DFT results

Compound; Case; Functional; Remark; Energy of mixing from PbSe and PbS as such sheets [meV/atom]
Pb2SeS; sheet; DFT (PBE); doubtful: the cell and its end members may not have kept one structure; 9.091